DFT results

Compound, Symmetry, Method, Volume [Å³ per atom]
Al2B2P3As, P3m1, DFT-r2SCAN, 16.5